Calculated properties

* amorphous In-Ga-Zn oxide (In:Ga:Zn = 10:1:1), O atom (bonded to 3 In and 1 Zn at 2.05 to 2.40 Å), defect-free, quenched sample 6: r2SCAN with semicore states (remark: such values missed their lab check; a learned potential made the glass) ¹⁷O C_Q -2.56 MHz
* Re_Pd in a-Pd80Si20, arithmetic mean over sites: RPBE on r2SCAN geometries (remark: not checked against measurements; a learned potential made the glass) formation energy of the substitutional atom, bulk Re and Pd references 1.89 eV
* NiAl (space group Pm-3m), random substitution of aluminum by germanium, c = 6.1/100 per lattice site, or 12% relative to Al sites only: PBEsol smallest nearest-neighbour separation between germanium atoms 2.95 Å, closest Ge···Al contact 2.82 Å, closest Ge···Ni contact 2.40 Å, smallest nearest-neighbour separation between aluminum atoms 2.81 Å, closest Al···Ni contact 2.44 Å, smallest nearest-neighbour separation between nickel atoms 2.65 Å
* TaCl5(a) → TaCl4(a) + Cl(a) on Si-terminated TaSi2(10-12) predosed to a coverage of 13.8 H atoms/nm², supercell area of 1.53 nm²: r2SCAN+rVV10//rev-vdW-DF2 (remark: the same calculation in rev-vdW-DF2 missed its lab check on clean surfaces' barriers; the surface itself rearranges; any barrier to entering the layer is left out) transition-state level on the energy profile, with the gas-phase reactant as zero 0.00 eV
* RhSi (space group Pnma), Hf substituting for Rh (Hf_Rh): PBEsol on r2SCAN geometries (remark: not checked against measurements; may not be converged with the cell's size) heat of solution of hafnium (references: bulk Hf and bulk Rh) 1.61 eV
* the aqueous cleavage of the Si-H bond of SiH(SiH3)F-H (a cluster model of silicon) by HF2⁻, 3 further explicit waters, etchant at 1 mol/L, associative path: DLPNO-CCSD(T)/CBS//B3LYP-D4 plus ωB97M-V/SMD solvation (remark: this method missed its lab check; no saddle was found, so a constrained structure stands in for it) G_rel of the 1st TS (forming Si–F bond, 25 °C, zero at separated reactants) 32.0 kJ/mol
* the gas-phase ligand exchange SiHCl(CH3)2 + AlH3 → SiH2ClCH3 + AlH2(CH3): CCSD(T)//ωB97X-D3(BJ) (remark: not checked against measurements) ΔH_rxn at 298 K 7.8 kJ/mol
* Si0.5Ge0.5(100)-(2×1), with one Cl on each dimer atom, etch step (*Si)GeCl3 + *Si-Cl → *Si-*Si + GeCl4(g), where the two that stay were already bonded before the step (GeCl4 leaving, with a neighbour's Cl; once the site has reacted with 2 HCl), at the Ge that starts bonded to Cl at 2.15, Cl at 2.16, Cl at 2.16 and Si at 2.45 Å, whose 2.45 Å bond breaks, 1.22 nm² cell: r2SCAN+rVV10 (remark: this method missed its lab check on desorption; includes the strain of a crowded layer; may include the relief of strain in an etched pit; one random arrangement of the alloy) reaction energy (products separated) 1.69 eV, desorption energy of the gas-phase product 0.34 eV
* α-cristobalite SiO2(101) slab with single (Q3) silanols at a coverage of 4.9 nm⁻², C atom (in C4H9O2Sb; bonded to H, O and C) of the adsorbed product of the step O-Sb(OEt)2* + H → O-Sb(OEt)(OCHMe)* + H2 (earlier: Sb(OEt)3 binds at O-H and loses OEt as EtOH), surface coverage 0.61 nm⁻²: r2SCAN ΔSCF on r2SCAN+rVV10 geometries (remark: not checked against measurements; the product may have lower forms; less sure, as electrons probably drifted into a level that the hole pulls down; about the mean of a spin-split line) core-level C 1s binding-energy shift (relative to C bonded to 2 H, O and C in gaseous Sb(OEt)3) -0.66 eV, final-state (screening) part of the C 1s shift (relative to C bonded to 2 H, O and C in gaseous Sb(OEt)3) -0.66 eV
* cubic BN, defect pair of a B vacancy defect and La substituting for B (Vac_B–La_B), ground-state configuration along the migration path: r2SCAN (remark: not checked against measurements) relaxation volume in charge state -3 with the Fermi level at the valence band maximum 25.8 Å^3, charge-state -3 relaxation volume, Fermi level pinned to the conduction band edge 24.2 Å^3
* In on Al's site near the interface of Al2O3 on As-terminated In0.5Ga0.5As(001), 1.3 Å into the amorphous Al2O3 from interface 1, the upper As-terminated (001) face of In0.5Ga0.5As against Al2O3, at a site bonded to 4 O, Fermi level at the VBM of In0.5Ga0.5As, against tetragonal In and fcc Al: HSE06 (remark: one site in one model; a hybrid's energy for a metal is a doubtful reference; not checked against measurements) defect formation energy E_f for q = 0 2.95 eV
* bare TiN (100) substrate, surface Ti atom (bonded to H and 5 N; 0.1 Å above the adsorbate-free surface's top heavy atom) beside the adsorbed product of the step MeOH → OMe* + H* (MeOH dissociates at a bond to H), surface coverage 0.86 nm⁻²: r2SCAN ΔSCF on r2SCAN+rVV10 geometries (remark: its lab check passed, but had no case like this; the program warned about the relaxation's electronic state; the product may have lower forms) ΔBE(Ti 2p3/2) vs. the substrate peak 0.31 eV, initial-state component of the Ti 2p3/2 binding energy shift with respect to the substrate line 0.24 eV, final-state relaxation term in BE(Ti 2p3/2) − BE(substrate Ti 2p3/2) 0.07 eV
* glassy InGaZnO4, O atom (neighbours Ga at 1.79 Å (which has 3 O), Zn at 1.93 Å (4 O), Zn at 2.08 Å (3 O); 2.2 Å from the defect) at an O vacancy holding one H (charge 0; as H on metal; the missing O was bonded to 2 Ga and 2 Zn; nearest metals Zn at 1.7 Å, Zn at 2.0 Å, Ga at 2.2 Å, Ga at 2.4 Å and Zn at 3.4 Å): HSE06 on r2SCAN geometries (remark: a learned potential made the glass; this form is never the stable one in HSE06) s-projected atomic spin population (PAW sphere) 0.004 electrons, atomic p spin population (PAW sphere) 0.073 electrons
* the aqueous conversion of [Ti(C6H13NO3)(OH)2] (distorted octahedral, singlet, ligand bound by 2 alcohol O, 1 alcohol OH and 1 amine N, protonated at coordinated alcohol O) to [Ti(C6H12NO3)(OH)(H2O)] (octahedral, singlet, ligand bound by 3 alcohol O and 1 amine N), balanced by liquid water; ligand, in any protonation state: triethanolamine: r2SCAN-D4/SMD//B3LYP-D4 with no outer waters (remark: not checked against measurements) ΔG⦵ at 25 °C 2.0 kJ/mol
* reaction Sc(N(CH3)2)3* → Sc(CH3NCH2)(N(CH3)2)2* + H* on Al/Sc-terminated Al3Sc(111) precovered with 10.3 Sc per nm², supercell area of 2.03 nm²: harmonic transition-state theory on optB88-vdW//rev-vdW-DF2 (remark: the same calculation in rev-vdW-DF2 missed its lab check on clean surfaces' barriers; the program warned about an electronic state; may be too fast, as any rise to the separated fragments isn't counted) log10 of the forward rate constant in s⁻¹ at 200 °C 9.3, log10 of the forward rate constant in s⁻¹ at 300 °C 9.9, log10 of the forward rate constant in s⁻¹ at 400 °C 10.3, log10 of the reaction probability per incident gas molecule at 300 °C 0.0
* diamond cubic Si (space group Fd-3m), defect pair of the Co interstitial and Sn on a lattice site (Co_i–Sn_Si), charge +1, spin 1, about C2v symmetry, nucleus: Si with 4 Si at 2.36 to 2.39 Å and 1 Co at 2.70 Å, 2.7 Å from the atom with the most spin: HSE06 (remark: the isotropic part lacks core polarization) isotropic hyperfine interaction with the ²⁹Si nucleus -5.71 MHz, ²⁹Si dipolar hyperfine coupling T (A∥ = a_iso + 2T) 0.64 MHz
* interstitial H in a non-crystalline In-Hf-Zn mixed oxide (In:Hf:Zn = 3:1:2 by moles of metal), average over samples: r2SCAN (remark: a learned potential made the glass; not checked against measurements; the RPA puts such levels lower in energy) (+1/-1) transition level below the conduction band minimum (most stable site for each charge state, hydride only for charge -1) -0.78 eV
* monoclinic HfO2 (space group P21/c), In on Hf's site next to S on O's site, in its lowest form at each charge: HSE06 (remark: not checked against measurements) relaxation volume in charge state +3 with the Fermi level at the valence band maximum 15.0 Å^3, charge-state +3 relaxation volume, Fermi level pinned to the conduction band edge 15.2 Å^3, rate of change of the formation energy with equibiaxial tensile strain in (001), charge +3, Fermi level at the top of the valence band -131 meV/%, strain coefficient of the formation energy for uniaxial stress along [100], tension positive, charge state q = +3, EF = VBM 31 meV/%
* distorted, bare (100) slab of cubic TaN, W atom (in C12H30N4W; bonded to 4 N, and to N of the surface) of reacted W(NtBu)2(NMe2)2 (split into C10H24N3W (on N and Ta) and C2H6N (on Ta)), surface coverage 0.65 nm⁻²: r2SCAN+rVV10 (remark: the thin slab distorts; the surface is metastable, as it has a lower form; other products may be lower) smallest bond length d(W–N) 1.98 Å, maximum W–N bond length 2.54 Å, W–N bond length to the surface 2.22 Å, height z (z = 0 at the top heavy atom of the adsorbate-free surface) 1.6 Å
* monoclinic Ga2O3, defect pair of Ti substituting for Ga and Li substituting for Ga (Ti_Ga–Li_Ga), charge 0, spin 1/2, on the Ga site with 4 O at a mean 1.84 Å and the Ga site with 6 O at a mean 2.00 Å, about C1 symmetry, nucleus: Ga with 6 O at 1.92 to 2.08 Å, 2.01 Å from the atom with the most spin: r2SCAN on HSE06 geometries (remark: the isotropic part lacks core polarization; in a test radical the isotropic part was over 25% off the all-electron value) isotropic hf interaction constant a of ⁶⁹Ga -58.7 MHz, ⁶⁹Ga anisotropic hyperfine parameter b (A∥ = a + 2b) -0.57 MHz
* the gas-phase oxidative addition IrCp + CH4 → IrH(CH3)Cp: PBE0-D3(BJ) on a saddle from the learned potential OrbMol-v2 (remark: not checked against measurements; DFT didn't confirm this saddle; strong spin-orbit coupling is left out) TS electronic energy relative to the isolated reactants (singlet surface, step 1 of 2) 40.4 kJ/mol, electronic energy of the step 1 of 2 transition state on the triplet surface relative to separated reactants 1.2 kJ/mol
* zinc blende AlP (space group F-43m), Ni interstitial (Ni_i), charge state q = 0: PBEsol (partly with r2SCAN force constants) + T-matrix and Boltzmann transport (remark: the same calculation in r2SCAN missed its lab check) lattice thermal conductivity (LTC) with 1 × 10^17 defects/cm^3 at T = 300 K 82.3 W/mK, 300 K lattice thermal conductivity at a defect density of 1E18 cm-3 80.0 W/mK, lattice thermal conductivity κl (300 K, 1e19 defects/cm³) 70.3 W/mK, lattice thermal conductivity (LTC) with 1 × 10^20 defects/cm^3 at T = 300 K 44.1 W/mK, phonon thermal conductivity at 300 K and a defect density of 1 × 10²¹ cm⁻³ 17.9 W/mK
* In2O3 (cubic, Ia-3) with a substitutional Ce content of 9.5×10²⁰/cm³ (3.12% of In lattice sites), uncharged dopants in a regular array, each next to 6 oxygen atoms, r2SCAN lattice as before doping, point symmetry 2 at the dopant, SOC ignored: TASK on r2SCAN geometries (remark: not checked against measurements; another form is close in energy, and other methods may prefer it; dopant states pin the Fermi level, so the carrier count is an estimate) cell volume times rms matrix element of the dopant potential between conduction states separated by 0.62 Å⁻¹ and lying 1.21 eV from the band edge 64 eV Å³
* missing O atom near the interface of a SiO2 film on Si(110), a-SiO2 side, 2.4 Å from interface 1, site with 2 Si nearest neighbors: HISS (remark: one site in one model; one charge is only metastable; not converged with the cell's size; the same calculation in HSE06 missed its lab check) energy of the +2/0 charge transition level above the valence-band maximum of silicon -0.75 eV